When Sb-substituted AlN (P63mc, N-site dopant fraction 2.78%, dopant concentration 1.3×10²¹ cm⁻³) (regularly spaced neutral dopants, constrained to the pristine r2SCAN cell, no SO coupling) is calculated with HSE06 on r²SCAN geometries (remark: not checked against measurements; other states lie between the host-like edges), the calculated gap between occupied and unoccupied bands of the doped supercell at the sampled k-points is 3.414 eV. We ran HSE06 on r²SCAN geometries on InGaZnO4 (R3m) with P on 11.1% of the In sites (1.4×10²¹ cm⁻³) (crystal with Ga and Zn in separate layers, periodic array of neutral dopants, at the undoped r2SCAN lattice, site symmetry m, no spin-orbit coupling) (remark: not checked against measurements; another form is close in energy, and other methods may prefer it) and found that its calculated gap between occupied and unoccupied bands of the doped supercell at the sampled k-points is 1.733 eV. We ran LAK on r²SCAN geometries on Si₃Ge (P-4m2) with a substitutional Te concentration of 1.9×10²⁰/cm³ (1.56% of Ge lattice sites) (long-range-ordered alloy, regularly spaced neutral dopants, constrained to the pristine r2SCAN cell, no SO coupling) (remark: not checked against measurements; its carriers are neither clearly free nor bound) and found that its calculated gap between occupied and unoccupied bands of the doped supercell at the sampled k-points is 0.103 eV. When GaSb (space group F-43m) doped with 5.5×10²⁰ cm⁻³ Y occupying 3.12% of the Ga sublattice (periodic array of neutral dopants, undoped r2SCAN+rVV10 lattice, site symmetry 3m, no SOC) is calculated with r²SCAN (remark: not checked against measurements; another form is close in energy, and other methods may prefer it), the calculated gap between occupied and unoccupied bands of the doped supercell at the sampled k-points is 0.461 eV. When SiGe (space group F-43m) doped with 3.7×10²⁰ cm⁻³ S occupying 1.56% of the Ge sublattice (chemically ordered alloy, ordered neutral dopants, lattice constants fixed at pristine r2SCAN values, dopant site symmetry -43m, SOC neglected) is calculated with HSE06 on r²SCAN geometries (remark: not checked against measurements; another form is close in energy, and other methods may prefer it; its carriers are neither clearly free nor bound), the calculated gap between occupied and unoccupied bands of the doped supercell at the sampled k-points is 0.164 eV. We ran LAK on r²SCAN+rVV10 geometries on 2H-WSe2 (P63/mmc) with Tc on 4.17% of the W sites (6.7×10²⁰ cm⁻³) (bulk layered crystal, periodic array of neutral dopants, at the undoped r2SCAN+rVV10 lattice, site symmetry mm2, no spin-orbit coupling) (remark: not checked against measurements; another form is close in energy, and other methods may prefer it; other states lie between the host-like edges) and found that its calculated gap between occupied and unoccupied bands of the doped supercell at the sampled k-points is 0.380 eV. When Si₃Ge (P-4m2) with a substitutional S concentration of 7.5×10²⁰/cm³ (6.25% of Ge lattice sites) (long-range-ordered alloy, regularly spaced neutral dopants, constrained to the pristine r2SCAN cell, no SO coupling) is calculated with HSE06 on r²SCAN geometries (remark: not checked against measurements; a negative gap means that bands overlap; its carriers are neither clearly free nor bound), the calculated gap between occupied and unoccupied bands of the doped supercell at the sampled k-points is -0.055 eV. We ran HSE06 on r²SCAN geometries on AlAs (space group F-43m) doped with 6.8×10²⁰ cm⁻³ Sn occupying 3.12% of the Al sublattice (regularly spaced neutral dopants, constrained to the pristine r2SCAN cell, no SO coupling) (remark: not checked against measurements; a negative gap means that bands overlap; its carriers are neither clearly free nor bound) and found that its calculated gap between occupied and unoccupied bands of the doped supercell at the sampled k-points is -0.302 eV.